{"compound": "unsupported (-111) nanosheet comprising 6 cationic layers of m-HfO2 (P21/c)", "system": "Hf-site Nd doping in the outermost metal layer, 2 Nd and 1 vacant O site per 44 Å² of film, uncapped", "method": "r²SCAN on r²SCAN+rVV10 geometries", "remark": "the same calculation in r2SCAN+rVV10 missed its lab check", "segregation energy from the film's middle (negative if favorable) [eV per Nd]": -1.468}